Simulation summary

Zr4CrZn3 [P4/mmm], (110) surface, 6.9 Å film | HISS | calculated VBM–CBM gap: 0.00 eV
Rb2TaCl6 [Fm-3m], (111) surface, 23.0 Å film | r²SCAN | average DOS within approximately ±0.2 eV of the Fermi level: 1.123 states/eV per atom
Ga1 In5 S3 Se3 [P3m1, trigonal], Pb substituting for Ga, 1 out of 4 | HSE06+D3(BJ) | calculated energy of the lowest unoccupied state relative to the highest occupied state: 0.000 eV
Ca1 Ir2 Ti2 [I4/mmm, tetragonal] | MACE-MPA-0 (machine-learned potential) | volume: 19.6 A^3/atom
Hf1 N6 Nb1 Ti4 [P4mm, tetragonal], vanadium substituting for Hf, 1 out of 4 | HSE03 | average DOS within approximately ±0.4 eV of the Fermi level: 0.339 states/eV per atom
Co3 Ga1 [Fm-3m, cubic], Ni substituting for Co (next to 8 Co), 1 out of 24 | GAM | average DOS within approximately ±0.4 eV of the Fermi level: 1.190 states/eV per atom | spin polarization ratio near the Fermi energy: -69.96 % | total magnetic moment per cell: 35.72 Bohr magnetons | largest local magnetic moment (spin contribution): 1.941 Bohr magnetons
ilmenite magnesium metastannate | PBEsol | volume: 11.3 A^3/atom
La16Sb4Se11S [Fmm2] | r²SCAN | a-axis lattice constant: 12.45 angstrom | unit cell dimension b: 17.59 angstrom | c: 17.57 angstrom
LaZnGa3, (100) film, about 9 Å thick, with In for the outermost Ga | AM05 (remark: doubtful) | average DOS within approximately ±0.2 eV of the Fermi level: 0.371 states/eV per atom
Sb1 Se3 Te4 Y8 [R-3m, rhombohedral] | HSE06 | average DOS within approximately ±0.4 eV of the Fermi level: 0.372 states/eV per atom
As4 Bi1 Sb3 Se4 [Cm, monoclinic] | r2SCAN+D3(BJ) (remark: doubtful: the cell and its end members may not have kept one structure) | BiAsSe–SbAsSe mixing energy (C2/m endmembers as reference): 1.414 meV atom⁻¹
Ge1 In1 Te3 [P-31m, trigonal] | r2SCAN+rVV10 | elastic constant C44: 8.56 GPa | Poisson's ratio νH in the Hill approximation: 0.258
gadolinium oxytelluride (Gd2O2Te) [I4/mmm, tetragonal], (101) facet, 11.2 Å thick layer | PBEsol | magnetization M: 2.80 μB/atom
Al3 Au2 Hf2 Rh1 Zr1 [Amm2, orthorhombic] | PBEsol | enthalpy of formation: -0.75 eV atom⁻¹
Li2 Rb2 Se1 Te1 [P4mm, tetragonal] | r²SCAN | volume: 29.6 A^3/atom
AgCuF6 [R-3], (11-20) surface, 13.1 Å film | HISS | largest local magnetic moment (spin contribution): 1.328 Bohr magnetons
Al1 Cu1 Zn2 [I4/mmm, tetragonal], neutral Cu monovacancy, 36-atom supercell, elemental reference states | PBEsol | energy of formation: 0.49 eV
Y1 Zn2 Zr1, (110) surface slab, ~7 Å thick, indexed on the ordered crystal's axes, outermost Y replaced by La | r²SCAN | work function φ: 3.09 eV
Au2 Cu1 Sr1(11-20) surface [R-3m, rhombohedral], 11.1 Å thick layer | HISS | average DOS within approximately ±0.2 eV of the Fermi level: 0.243 states/eV per atom
Ir1 Nb5 Rh4 [P4/mmm, tetragonal] | HSE06 | average DOS within approximately ±0.2 eV of the Fermi level: 0.684 states/eV per atom
titanium dichloride (TiCl2) [R3m, rhombohedral], 2D sheet, 4-layer | HSE06+D3(BJ) | CBM effective mass: 1.21 m₀
As1 Fr8 Hg2 P3 [Pm, monoclinic] | r²SCAN (remark: doubtful) | directional harmonic mean hole mass ⟨1/mh*⟩⁻¹: 1.010 m₀
Hf2 Mn2 Si4 V1 Zr1 [Cm, monoclinic] | r²SCAN | volume: 15.2 A^3/atom
Au3 Bi2 In2(110) surface [C2/m, monoclinic], 12.2 Å thick layer | mBEEF (remark: doubtful: the cells may differ in a second way, such as a distortion that only some of them made, so their differences needn't come from the stated change) | work function φ: 4.22 eV